At the r2SCAN level, orthorhombic PdNiSi₂ in Pmn2₁, orthorhombic (under uniaxial strain of -1% in the [001] direction) shows an electronic density of states near the Fermi level (within about 0.2 eV) of 0.264 states/eV per atom.
According to PBE, NiZn in R-3m (started as CuPt type) has an electronic density of states near the Fermi level (within about 0.2 eV) of 0.768 states/eV per atom, a ⟨v_F⟩ of 4.173 10⁵ m/s and an energy relative to the CsCl-type phase of 98.71 meV atom⁻¹.
At the LDA level, rhombohedral PbGeCSe in R3m, rhombohedral shows an electronic density of states near the Fermi level (within about 0.2 eV) of 0.328 states/eV per atom and a ⟨v_F⟩ of 8.516 10⁵ m/s.
At the r2SCAN level, AgCuIn in I4mm (+1% uniaxial strain along [001]) shows an electronic density of states near the Fermi level (within about 0.2 eV) of 0.234 states/eV per atom and a ⟨v_F⟩ of 12.71 10⁵ m/s.
At the PBE level, AuAlSn2O6 in Pmm2 (at 5 GPa) (remark: doubtful) shows an electronic density of states near the Fermi level (within about 0.2 eV) of 0.177 states/eV per atom.
According to LDA, monoclinic MnGaSe₂Br in P2/m, monoclinic (remark: not the ground state) has an electronic density of states near the Fermi level (within about 0.2 eV) of 0.268 states/eV per atom, a spin polarisation in the vicinity of the Fermi level of 19.65 % and a highest spin moment of any atom of 4.205 μB.
According to TPSS, orthorhombic WMo in Ama2, orthorhombic has an electronic density of states near the Fermi level (within about 0.2 eV) of 0.411 states/eV per atom.
At the vdW-DF-cx level, orthorhombic Zr₃Ta₃In₄ in Amm2, orthorhombic shows an electronic density of states near the Fermi level (within about 0.2 eV) of 0.809 states/eV per atom.